Computed values

| Crystal | Symmetry | System | Functional | Remark | Highest phonon wavenumber at q = 0 (without LO–TO splitting) [cm-1] |
|---|---|---|---|---|---|
| Ca₂Au₄ZnGaIn₂ | C222 | - | MACE-MPA-0 (machine-learned potential) | without LO-TO splitting | 165 |
| BaAl₂S₄ | Ama2 | - | MACE-MPA-0 (machine-learned potential) | without LO-TO splitting | 463 |
| Sc₂N | P6₃mc | +3.6% equibiaxial strain in (112̄0) | PET-MAD-S 1.6 (machine-learned potential) | without LO-TO splitting | 441 |
| K2InBiCl6 | R3 | +3.38% shear strain between [11-20] and [0001] | r²SCAN | without LO-TO splitting | 242 |
| LaCoNiP₂ | I4̄m2 | +1% equibiaxial strain in (001) | PET-OMat-S (machine-learned potential) | without LO-TO splitting | 327 |
| GeO | Imm2 | - | LDA | without LO-TO splitting | 623 |
| AgCuSi | F4̄3m | - | LDA | without LO-TO splitting | 302 |
| GaTaO₄ | Cmmm | - | SG4 | without LO-TO splitting | 817 |
| CuNiSn₄ | R3̄m | - | r²SCAN | without LO-TO splitting | 159 |
| TaCoIrAl | Pmmm | on the lattice of TaRuIrAl | HSE | doubtful; without LO-TO splitting | 316 |
| Y₂CuAl | Fm3̄m | - | PET-OMat-S (machine-learned potential) | without LO-TO splitting | 240 |
| CaSbS₂Br | C2/m | - | r²SCAN+D3(BJ) | without LO-TO splitting | 329 |
| HfAgGa2 | P4/mmm | - | GGA-PBEsol | without LO-TO splitting | 201 |
| ZnIr₂Sn₂ | P3̄m1 | with the lattice vectors of MgIr₂Sn₂ | r²SCAN | without LO-TO splitting | 195 |
| LaLuZrGa₂ | I4̄m2 | under 2 GPa pressure | HSE | without LO-TO splitting | 220 |
| VW₃CN₃ | Pmm2 | - | GGA-PBEsol | without LO-TO splitting | 692 |